{"compound": "Sc₂NbB₆", "space_group": "#191", "system": "+1.8% [112̄0]/[11̄00] shear strain", "method": "HSE", "calculated bandgap energy [eV]": 0.00}
{"compound": "Y₃N₂", "space_group": "#166", "method": "DFT-LDA", "calculated bandgap energy [eV]": 0.00}
{"compound": "A15 Ta₃Sn", "experimental value": "band gap = 0 eV (A15, a metal, no gap)", "method": "HSE03", "calculated bandgap energy [eV]": 0.00}
{"compound": "Cs2RbIrO6", "space_group": "Fm-3m", "method": "HSEsol", "calculated bandgap energy [eV]": 1.38}
{"compound": "Pb₄Zn₂N₂AsP", "space_group": "#6", "method": "GGA-PBEsol", "calculated bandgap energy [eV]": 0.00}
{"compound": "GeAsS₃", "space_group": "#12", "method": "HSE", "calculated bandgap energy [eV]": 2.27}
{"compound": "TaPdAg", "space_group": "#107", "method": "GGA-PBEsol", "calculated bandgap energy [eV]": 0.00}
{"compound": "C30H12S4", "space_group": "P-1", "method": "HSE06+D3(BJ)", "calculated bandgap energy [eV]": 1.40}
{"compound": "Sn₂PtS₆", "space_group": "#164", "method": "vdW-DF-C09", "remark": "doubtful: it relaxed to a cell whose proportions differ from the given one's by over 8%", "calculated bandgap energy [eV]": 0.32}
{"compound": "NaBaLaBr₆", "space_group": "#143", "system": "+1% (0001) biaxial strain, out-of-plane dimension fixed", "method": "HSE", "calculated bandgap energy [eV]": 5.18}
{"compound": "InAl₅SbAs₅", "space_group": "#156", "method": "GGA-PBEsol", "calculated bandgap energy [eV]": 0.51}
{"compound": "W₂S₂SeTe", "space_group": "#156", "system": "biaxially strained by -2% in the (0001) plane", "method": "GW (G₀W₀@LDA)", "calculated bandgap energy [eV]": 1.28}